According to r2SCAN, Y6C4Te (Cmcm) has an abs. cross section per particle volume (small sphere in water, 400–700 nm) of 15 μm²/μm³ and an abs. cross section per particle volume (small sphere in water, 700–1350 nm) of 6.5 μm²/μm³.